| formula | system | method | remark | effective correlation energy U [eV] |
|---|---|---|---|---|
| N on O's site in amorphous InGaZnO4 of low density (5.53 g/cm³) | at an O site originally bonded to Ga at 1.81 Å, Ga at 1.90 Å, In at 2.14 Å | HSE06 (relaxed in HSE06) | a learned potential made the glass; not checked against measurements, and a related check on crystals missed; one site in one model | 0.76 |